* Zn$_{2}$Ga (space group No. 63): r2SCAN mean Bader basin volume (Zn) 15.2 Å³, mean Bader basin volume (Ga) 17.0 Å³
* HfCo6Ga6 (space group Immm): r2SCAN elastic constant (C11) 264 GPa, elastic constant (C12) 70.5 GPa, elastic constant (C13) 117 GPa, elastic constant (C22) 332 GPa, elastic constant (C23) 68.6 GPa, elastic constant (C33) 282 GPa
* Sc$_{3}$Au$_{2}$ (space group No. 127): r2SCAN states at Fermi level with spin-orbit coupling 0.91 per eV per atom
* ZrCo$_{2}$Zn (space group No. 225): r2SCAN electrons per atom (filled shells, Zr 4d) 3.5, band centre from the Fermi level (filled shells, Zr 4d) -2.19 eV, electrons per atom (filled shells, Co 3d) 7.9, band centre from the Fermi level (filled shells, Co 3d) -1.74 eV, electrons per atom (filled shells, Zn 3d) 9.9, band centre from the Fermi level (filled shells, Zn 3d) -6.87 eV
* Cs2RuTe3O12 (space group R-3m): r2SCAN energy above hull 0.0 meV/atom, cohesive energy 4.03 eV/atom, density 5.91 g/cm³, formation energy with spin-orbit coupling -1.322 eV/atom
* RbCuScBr$_{6}$ (space group No. 1): r²SCAN+U+rVV10 net magnetic moment 0.0 μB per atom
* Y$_{3}$BiP$_{2}$ (space group No. 164): r²SCAN+rVV10 unscreened plasma energy of free electrons 2.79 eV, least unscreened plasma energy over polarisations 1.69 eV, lowest plasmon 15.86 eV, sunlight absorbed by an opaque piece 61 %, daylight through a 10 nm film 36 %, width of hyperbolic range 0.09 eV
* MnNi$_{5}$Pt$_{2}$ (space group No. 55): r2SCAN mean Bader charge (Mn) 0.88 e, mean Bader charge (Ni) 0.16 e, mean Bader charge (Pt) -0.83 e
* K2HgAcF8 (space group P-1): r2SCAN nearest neighbours (Hg–F) 2.06 Å, nearest neighbours (Ac–F) 2.43 Å, nearest neighbours (K–F) 2.60 Å
* Mg$_{2}$GaTaN$_{4}$ (space group No. 31): r²SCAN + spin-orbit coupling r2SCAN gap with the coupling 3.55 eV
* PdPt3Ge4 (space group Pm): r2SCAN electrons per atom (filled shells, Pd 4d) 9.2, band centre from the Fermi level (filled shells, Pd 4d) -4.06 eV, electrons per atom (filled shells, Pt 5d) 8.9, band centre from the Fermi level (filled shells, Pt 5d) -4.33 eV, electrons per atom (filled shells, Ge 4s) 1.5, band centre from the Fermi level (filled shells, Ge 4s) -9.34 eV
* TiVCP (space group No. 164): r2SCAN mean Bader charge (Ti) 1.61 e, mean Bader charge (V) 1.41 e, mean Bader charge (C) -1.84 e, mean Bader charge (P) -1.18 e
* bismuth nickel manganese oxide (space group No. 146): r²SCAN+U shifted to the HSE06 gap calculated onset above band gap 0.47 eV, onset of direct absorption at 10 per μm 2.98 eV, direct absorption at 589 nm 0.00 per μm, efficiency of an ideal solar cell 0.5 μm thick by direct absorption 9.2 %
* C$_{11}$H$_{14}$Ag$_{2}$I$_{3}$NS$_{2}$ (space group No. 2): HSE06 calculated least direct gap 2.99 eV, calculated band gap with spin-orbit coupling 2.77 eV, calculated least direct gap with spin-orbit coupling 2.80 eV
* AgAu$_{5}$Sb$_{6}$ (space group No. 12): r2SCAN states at Fermi level with spin-orbit coupling 0.47 per eV per atom
* Mg$_{8}$ZnAl$_{2}$ (space group No. 71): r2SCAN elastic constant (C11) 92.5 GPa, elastic constant (C12) 31.7 GPa, elastic constant (C13) 15.5 GPa, elastic constant (C22) 68.1 GPa, elastic constant (C23) 45.8 GPa, elastic constant (C33) 76.6 GPa